Calculated properties

Task: estimate the PBE result for ordered HgS<sub>0.75</sub>Se<sub>0.25</sub> (space group P3m1, no. 156).
Answer: density 7.249 g/cm³, mean distance to the nearest neighbour 2.613 Å, lattice constant a 4.291 Å, lattice constant c 28.08 Å and mean distance from the Hg site to its 4 nearest neighbours 2.630 Å